DFT results

| Compound | Symmetry | System | Theory | Remark | Result |
|---|---|---|---|---|---|
| BaPt2P | I41/amd | S substituting for P, 1 in 8 | SG4 | - | substitution energy -0.13 eV |
| CaNiRuGe2 | I-4m2 | (100) surface, 8.0 Å film | vdW-DF3-opt2 | doubtful: it includes the strain energy of another functional's geometry | E_surf 1.61 J m-2 |
| SrPtNiGa2 | P4/nmm | - | r2SCAN+rVV10 | - | average DOS within approximately ±0.4 eV of the Fermi level 0.493 states/eV per atom |
| K3WS4 | I-43m | - | r2SCAN+SOC | - | average DOS within approximately ±0.2 eV of the Fermi level 0.708 states/eV per atom |
| Ru4RhAl5 | - | (110)-cut slab, slab thickness ca. 9 Å, Miller indices {310} referred to the underlying cubic lattice | DFT (PBEsol) | - | WF 4.28 eV |
| silicon monotelluride | Cmc2_1 | two-dimensional crystal, 1L | DFT-LDA | - | ionization potential (IP) 4.63 eV |
| NiAlNO | P4/nmm | (100) surface plane, film thickness 3.5 Å | PBEsol+DMFT | - | maximum long-time d-shell magnetic moment in the paramagnetic phase 0.223 μB; largest instantaneous d-shell moment m_inst 1.139 μB |
| LaCuIn2 | Cmcm | (100) surface plane, film thickness 9.0 Å | HISS | - | average DOS within approximately ±0.2 eV of the Fermi level 0.387 states/eV per atom |